Computed values

Compound & Symmetry & Theory & Result \\
\hline
tetragonal Rh2HfLa & P4/mmm & DFT (r2SCAN) & maximum ρλ over the transport axes 11.8 ×10⁻¹⁶ Ω m² \\
monoclinic Sn2Pd2Ba & P21/m & DFT (r2SCAN) & maximum ρλ over the transport axes 34.2 ×10⁻¹⁶ Ω m² \\
tetragonal ZnNi5S & P4/mmm & DFT (r2SCAN) & maximum ρλ over the transport axes 32.8 ×10⁻¹⁶ Ω m² \\
rhombohedral Ga3Co8Fe4Ge & R-3m & DFT (r2SCAN) & maximum ρλ over the transport axes 15.4 ×10⁻¹⁶ Ω m²; transport spin polarization Pt 97 % \\
monoclinic ScY4Se7 & Cm & r2SCAN+rVV10 & maximum ρλ over the transport axes 391 ×10⁻¹⁶ Ω m² \\
rhombohedral Ti3MnCu2S8 & R-3m & DFT (r2SCAN) & maximum ρλ over the transport axes 47.4 ×10⁻¹⁶ Ω m²; transport spin polarization Pt 71 % \\
orthorhombic IrRh5Ti2 & Amm2 & DFT (r2SCAN) & maximum ρλ over the transport axes 10.0 ×10⁻¹⁶ Ω m² \\
orthorhombic Al9Rh2La3 & Immm & DFT (r2SCAN) & maximum ρλ over the transport axes 38.1 ×10⁻¹⁶ Ω m² \\
orthorhombic Cu2Y5Te2 & Cmce & r2SCAN+rVV10 & maximum ρλ over the transport axes 77.6 ×10⁻¹⁶ Ω m²; transport spin polarization Pt -29 % \\
trigonal Bi2Hf4SbP & P-3m1 & DFT (r2SCAN) & maximum ρλ over the transport axes 51.4 ×10⁻¹⁶ Ω m² \\
monoclinic Ba6AsSe2I3 & C2/m & r2SCAN+rVV10 & maximum ρλ over the transport axes 37.8 ×10⁻¹⁶ Ω m² \\
monoclinic Pd2RhLa4 & Cm & DFT (r2SCAN) & maximum ρλ over the transport axes 27.2 ×10⁻¹⁶ Ω m² \\